At the r2SCAN level, Sr3CaFe4O12 in P4/mmm shows a cell length a of 5.390 Å and a c-axis length of 7.607 Å. At the r2SCAN level, CdSnSe2 in P-1 shows a cell length a of 4.141 Å, a lattice parameter b of 7.180 Å and a c-axis length of 10.91 Å. At the PBEsol level, Cu_Ni in Fe7Ni2 in P-3m1 (on 1 of 8 sublattice sites) shows a cell length a of 3.984 Å, a c-axis length of 7.286 Å, a ⟨d_NN⟩ (dopant site, 8-fold coordination) of 2.448 Å and a relative change in mean atomic volume of 0.109 %. At the r2SCAN level, FeCo3Pd2 in P-3m1 shows a cell length a of 2.664 Å, a c-axis length of 12.36 Å, a crystal density of 9.741 g/cm3, a nearest-neighbor distance averaged over all atoms of 2.529 Å and a minimum nearest-neighbour distance of 2.428 Å. At the r2SCAN level, CaMgCu in P31m shows a cell length a of 7.568 Å and a c-axis length of 4.115 Å. At the r2SCAN level, Mg_Hf in orthorhombic perovskite SrHfO3 in Pnma (on 1 of 8 sublattice sites) shows a cell length a of 5.774 Å, a lattice parameter b of 8.158 Å, a c-axis length of 5.766 Å, a ⟨d_NN⟩ (dopant site, 6-fold coordination) of 2.082 Å and a relative change in mean atomic volume of -0.537 %. According to r2SCAN, C_Se (3-fold site) in Chevrel-phase Mo3Se4 (on 1 of 16 sublattice sites) has a cell length a of 9.839 Å, a c-axis length of 11.29 Å, a ⟨d_NN⟩ (dopant site, 3-fold coordination) of 1.950 Å and a relative change in mean atomic volume of 0.892 %. At the r2SCAN level, Au_In (4-fold site) in MgLa2Zn4In3 in C222 (on 1 of 9 sublattice sites) shows a cell length a of 6.326 Å, a lattice parameter b of 6.325 Å, a c-axis length of 11.29 Å, a ⟨d_NN⟩ (dopant site, 4-fold coordination) of 2.629 Å and a relative change in mean atomic volume of -0.851 %. According to r2SCAN, N_C in Hf4AuC2S in P-6m2 (on 1 of 8 sublattice sites) has a cell length a of 3.325 Å, a c-axis length of 13.01 Å, a ⟨d_NN⟩ (dopant site, 6-fold coordination) of 2.285 Å and a relative change in mean atomic volume of -0.477 %. At the r2SCAN level, NaSrTa2O6 in Cmmm shows a cell length a of 7.926 Å, a lattice parameter b of 7.941 Å and a c-axis length of 4.007 Å. At the PBEsol level, Au4Al3 in Fmmm shows a cell length a of 4.879 Å, a lattice parameter b of 4.882 Å, a c-axis length of 19.05 Å, a crystal density of 12.72 g/cm3, a nearest-neighbor distance averaged over all atoms of 2.627 Å and an average distance d_avg from Au to the 10 nearest atoms of 2.799 Å. According to PBEsol, Hf3Mn2Ir in P4/mmm has a cell length a of 3.154 Å, a c-axis length of 9.508 Å, a crystal density of 14.70 g/cm3, a nearest-neighbor distance averaged over all atoms of 2.708 Å and a minimum nearest-neighbour distance of 2.679 Å.